Compound & Symmetry & Functional & Real dielectric function ε1(633 nm) & Imaginary dielectric function ε2(633 nm) \\
\hline
LaZr3N4 & P63/mmc & r²SCAN & -7.7 & 2.5 \\